Task: estimate the GGA-PBEsol result for NaCl-type SeY.
Answer: mass per unit volume 6.048 g/cm³, mean nearest-neighbor separation 2.846 angstrom, a 5.691 angstrom and Se-site bond length averaged over the 6 nearest neighbours 2.846 angstrom
As measured, it has a = 5.71 Å (rock-salt).

Task: estimate the rigid-ion Morse (force field) result for Ba$_{2}$O$_{6}$SnZr (space group P4/mmm, No. 123) (+2.4% biaxial strain in the (001) plane, other dimensions held).
Answer: strain energy 19.47 meV/atom and average in-plane stress (tensile positive) 8.401 GPa

Task: estimate the GGA-PBE result for PtSi (space group P6$_{3}$mc, No. 186).
Answer: D(E) averaged from about 0.2 eV below to about 0.2 eV above E$_{F}$ 0.331 states/eV per atom, average Fermi velocity 9.193 10⁵ m/s, Hill-averaged shear modulus G$_{H}$ 9.61 GPa, Hill Young's modulus E$_{H}$ 27.96 GPa and structural energy difference relative to the Pnma form 269.0 meV/atom

Task: estimate the GGA-PBE result for CoGe2TeO6 (space group Fm-3m).
Answer: magnetization M 0.30 μB per atom